Crystal  Symmetry  System  Functional  Remark  Result
fluorinated monoclinic HfO2(-111), with 18.3 F per nm²  -  Ta atom (bonded to 5 Cl, and to F of the surface) of intact adsorbed TaCl5, coverage 0.76 per nm²  r2SCAN ΔSCF on r2SCAN+rVV10 geometries  not checked against measurements; the surface is metastable, as it has a lower form; partly dissociated, with a bond stretched by over 18%; a bond of the surface opens; less sure for a transition metal in a compound  core-level Ta 4f7/2 binding-energy shift (relative to Ta bonded to 5 Cl in gaseous TaCl5) 0.50 eV; initial-state part of the Ta 4f7/2 shift (relative to Ta bonded to 5 Cl in gaseous TaCl5) 1.34 eV; final-state (screening) part of the Ta 4f7/2 shift (relative to Ta bonded to 5 Cl in gaseous TaCl5) -0.84 eV
MoP  P-6m2  Ca migration by the vacancy mechanism, on Mo's site, paired with a vacancy of Mo  r²SCAN  a structure wasn't relaxed in its final electronic state  Bader charge of Ca (in the lowest state) 1.23 e; magnetic moment of Ca (in the lowest state) 0 μB; relaxation volume (in the lowest state) 9.7 Å³; shortest Ca-P distance (in the lowest state) 2.59 Å; shortest Ca-Mo distance (in the lowest state) 3.19 Å
single Ge vacancy in the near-interface region of GeO₂ on (001)-oriented Ge  -  Ge side of interface 1, 7.9 Å in, site bound to 4 Ge  HISS  one site in one model; a nearby site is lower; a lower state of another sort isn't counted; not converged with the cell's size; the same calculation in HSE06 missed its lab check  effective correlation energy U (charge -3) 0.33 eV
corundum (alumina)  -  As-on-Al substitution, spin magnetic moments of 1 and 0 μB in charge states -3 and -4, respectively, metastable in charge state -3  DD-r2SCAN + one-dimensional multiphonon theory with HSE06 coupling  one charge is never the lowest (negative U); an unsure charge correction; the carrier changes its orbital on the way; other routes probably dominate; the repulsion is overstated; such values missed their lab check badly, and real capture can be far faster  direct multiphonon capture cross-section at 300 K (electron capture at charge -3) 7.1e-24 cm²
α-cristobalite SiO2(101) with 4.9 single silanols per nm²  -  band of the torsion of OH bonded to Hf (one mode per cell) at the reacting site before the step Hf-O-H* + SiMe3(NMe2) → Hf-O-SiMe3* + HNMe2 (earlier: HfCl4 binds at O-H and loses Cl as HCl, then H2O replaces the grafted group's Cl with OH, releasing HCl (three times)), 1.6 nm² cell  r2SCAN+rVV10  not checked against measurements; less sure, as it couples to atoms that were held  infrared intensity (per cell, field normal to the surface) 26 km/mol
amorphous mixed oxide of indium, gallium and zinc in the atomic proportions 1:2:1  -  O atom (bonded to 1 In and 2 Ga; 2.61 Å from the defect) at an O vacancy (charge +2; the missing O was bonded to 1 In, 1 Ga and 2 Zn; nearest metals Ga at 2.5 Å, In at 2.6 Å, Zn at 2.6 Å, Zn at 3.4 Å and Ga at 3.5 Å)  r²SCAN  not checked against measurements; a learned potential made the glass; without the cell's charged background, about 0.2 eV higher per unit of positive charge; with the core hole its sign may differ  initial-state O 1s binding-energy shift (relative to its element's mean in the defect-free film) 0.41 eV; initial-state O 1s binding-energy shift (relative to the same atom without the defect) 0.40 eV
sinoite (disilicon dinitride oxide)  -  Sb-on-Si substitution, spin magnetic moments of 1 and 0 μB in charge states -2 and -3, respectively, metastable in charge state -2  HISS  one charge is never the lowest (negative U); the same atoms are lower as another defect; such values missed their lab check  relaxation energy (charge -2, from the geometry of charge -3) 1.37 eV; Huang Rhys factor (charge -2, from the geometry of charge -3) 34; effective phonon energy (charge -2, along the -2/-3 configuration coordinate) 35 meV; relaxation energy (charge -3, from the geometry of charge -2) 1.40 eV; Huang Rhys factor (charge -3, from the geometry of charge -2) 40; effective phonon energy (charge -3, along the -2/-3 configuration coordinate) 31 meV
Cu1 Pd1  Pm3̄m  [100] tensile deformation with full transverse and shear relaxation  PBEsol  past the first instability in r2SCAN  true tensile stress (at 5% tensile strain) 1.48 GPa; true tensile stress (at 6.2% tensile strain) 1.55 GPa; true tensile stress (at 6.8% tensile strain) 1.58 GPa; true tensile stress (at 7.5% tensile strain) 1.54 GPa; true tensile stress (at 10% tensile strain) 0.94 GPa
single I atom on the Ru(0001) surface bearing 3.1 MeC(NMe)2 per nm²  -  1.59 nm² cell, Me-amd: N,N'-dimethylacetamidinate  RPBE//rev-vdW-DF2  the same calculation in rev-vdW-DF2 missed its lab check on clean surfaces; the clean surface's cell may differ in width  change in adsorption energy from the clean surface (positive if weaker) 0.91 eV
β-Si₃N₄(0001) surface with 6.0 OH and 6.0 NH groups per nm²  -  Ta atom (bonded to 5 Cl, and to O of the surface) of intact adsorbed TaCl5, θ = 0.67 nm⁻²  HSE06 ΔSCF on r2SCAN+rVV10 geometries  its lab check passed, but had no case like this; the surface is metastable, as it has a lower form; its calibration, in a metal, may not carry over; a bond of the surface opens; less sure, as electrons probably drifted into a level that the hole pulls down; less sure for a transition metal in a compound  core-level Ta 4f7/2 binding energy (from the vacuum level of the adsorbate-free surface, calibrated to one measured line) 32.35 eV
amorphous-phase InGaZnO₄  -  O vacancy with one H 4.1 Å away (charge 0; as H on metal; the missing O was bonded to 2 In, 1 Ga and 1 Zn; the metals nearest to the vacant site are In at 1.9 Å, In at 2.1 Å, Zn at 2.2 Å, Ga at 3.3 Å and Ga at 3.4 Å)  HSE06 on r2SCAN geometries  not checked against measurements; a learned potential made the glass; it may ionize in a larger cell; this form is never the stable one in HSE06  standard deviation of the whole ESR pattern from In, Ga and H hyperfine splittings 396.4 mT; standard deviation of the whole ESR pattern from In, Ga and H hyperfine splittings (without the nucleus that adds most) 44.8 mT; participation ratio of the spin (as a share of a cell of about 170 atoms) 0.038
baddeleyite (zirconia)  -  S-on-O substitution, charge -1, spin 1/2, on the O site with 3 Zr at a mean 2.09 Å, about C1 symmetry, nucleus: O with 4 Zr at 2.15 to 2.28 Å, 3.82 Å from the atom with the most spin  HSE06  -  isotropic ¹⁷O hyperfine coupling a -0.48 MHz; axial ¹⁷O hyperfine coupling b (A∥ = a + 2b) -2.19 MHz; quadrupole coupling eQVzz/h of ¹⁷O -0.52 MHz; field-gradient asymmetry η 0.79; net spin on the atom (in its Voronoi cell) 0.021 electrons; net p spin on the atom (in its PAW sphere) 0.007 electrons
amorphous In-Zn-O with In:Zn = 1:2  -  24 In atoms, defect-free, melt-quenched sample 4  r²SCAN  such values missed their lab check, which had only other elements; a learned potential made the glass  mean size of the quadrupole coupling C_Q of ¹¹⁵In (over all) 182 MHz; mean size of the quadrupole coupling C_Q of ¹¹⁵In (over the 14 bonded to 5 O) 171 MHz; mean size of the quadrupole coupling C_Q of ¹¹⁵In (over the 10 bonded to 6 O) 197 MHz
the reaction Ru(CH3)Cl3* → RuCl3* + CH3* on Al/Ru-terminated RuAl(110)  -  -  RPBE//rev-vdW-DF2  this method puts whole depositions too far uphill  reaction energy (each species adsorbed separately) 0.57 eV
breaking of the silicon-silicon bond in Si(SiH₃)(OH)₂-SiH₃ (a molecular model of silicon) by the HF₂⁻ ion in water  -  4 additional explicit water molecules, 1 M etchant, associative mechanism  LC-ωPBE-D3(BJ)/SMD//B3LYP-D4  this method missed its lab check; the change with temperature is unreliable  log10 of the Eyring rate per bond in s⁻¹ (80 °C, 1 mol/L of etchant) 1.3
a free-standing (101) film of 8 cation layers cut from polar orthorhombic (Pca21) Hf0.5Zr0.5O2  -  polar axis c, Hf and Zr in alternate planes, with 3 H2O taken up on each face per 37 Å² cell  one-shot HSE06 on r2SCAN+rVV10 orbitals and geometries  not checked against measurements; includes the effect of the field from its faces' net charge; it may have no barrier to the lower form; only metastable  excess energy per surface area (mean of both faces, relative to the crystal and free H2O at 0 K) 0.088 J/m²; energy relative to the bulk monoclinic (P21/c) phase and free H2O at 0 K 91.4 meV per cation